Calculated properties

compound	case	theory	remark	E(+6/+5) − EV in bixbyite In₂O₃ [eV]
C_O near the a-Al₂O₃/bixbyite In₂O₃(001) interface	6.2 Å past interface 1 into the bixbyite In₂O₃	HISS	one site in one model; one charge is only metastable; the defect moves or rebonds away from this site; includes a wider rearrangement of the stack; an unsure charge correction; its depth differs with its charge; the same calculation in HSE06 missed its lab check	3.77